{"formula": "monoclinic HfO2", "sg": "P21/c", "case": "La on Hf's site, net spin 3 μB at charge +2 and 2 μB at charge +1", "xc": "DFT-HSE06", "remark": "the same atoms are lower as another defect; the host also self-traps holes; such energies were too low in their lab check", "optical ionization energy (vertical) for hole detrapping from charge +2 [eV]": 1.49}